crystal & case & theory & remark & result \\
\hline
bare monoclinic ZrO2(-111) & etch step ClF3(g) → ClF2 (on 1 O) + F (on 1 Zr) (ClF3 breaking its Cl-F bond), 1.33 nm² cell & r2SCAN+rVV10 & other bonds change too; charges from the smooth valence density & total QTAIM charge of the gas-derived atoms at the transition state -0.40 e \\
initially bare monoclinic HfO2(-111), then modified (added HBr: 10.7 per nm²) & recoil ejection of H3O from the surface, kick along the outward normal to the group H3O as a whole, which has no covalent bonds to the surface and whose O lies 1.57 Å below the highest atom, 1.31 nm² cell at 0 K & HSE06 on r2SCAN geometries & not checked against measurements; it's an ion on the surface but leaves neutral, so this includes moving an electron & unrelaxed removal energy of neutral H3O (all atoms fixed) 5.68 eV \\
the reaction MoF6* → MoF5* + F* on Mo(110) precovered with 10.7 CO per nm² & 1.12 nm² cell & rev-vdW-DF2 & this method missed its lab check on clean surfaces' barriers & forward activation barrier from the adsorbed reactant 0.28 eV \\
one In atom on the otherwise adsorbate-free, distorted (100) surface of cubic TaN & - & r2SCAN+rVV10 & this method missed its lab check on barriers; the slab's magnetism may be an artefact; a soft, vacancy-free slab, unlike the real crystal & lowest hopping diffusion barrier 0.345 eV; activation energy for surface diffusion by hopping, second-lowest-barrier direction 0.489 eV \\